## triclinic Zr5S2Se8 (space group P-1), As atom occupying a S lattice site, 1 of 4 replaced
HSE06+D3(BJ) results
remark: doubtful: it includes the strain energy of another functional's geometry
substitutional energy: 2.84 eV

## tetragonal La8GeSe7 (space group I4/mmm), S atom occupying a Se lattice site (site 2 of 2), 1 of 14 replaced
DFT-LDA results
remark: doubtful: it includes the strain energy of another functional's geometry
substitutional energy: -0.51 eV

## Mg4RhCu3 (space group P4/mmm), Fe substituting for Rh, 1 in 4
MS-PBEl results
remark: doubtful: it includes the strain energy of another functional's geometry
substitutional energy: 1.78 eV

## Mg2ZrTiN4 (space group P2/m), Si substituting for N (next to 3 Mg, 1 Ti and 2 Zr), 1 in 16
HSE06 hybrid DFT results
substitutional energy: 7.37 eV